trigonal AuCoSn2 (P3m1, #156) (+1% biaxial strain in the (0001) plane) was studied in DFT-r2SCAN, where its volume equals 19.6 Å³/atom.